Sc3CSe2 (space group C2/m)
functional: r²SCAN
imaginary dielectric function ε_2 (interband only) at 3 eV: 7.8
imaginary dielectric function ε_2 (interband only) at 5 eV: 11

Mg2TiRh2 (space group #65)
functional: r²SCAN
partial DOS of Ti 3d states at E_F per eV and Ti atom: 0.42
partial DOS of Rh 4d states at E_F per eV and Rh atom: 0.26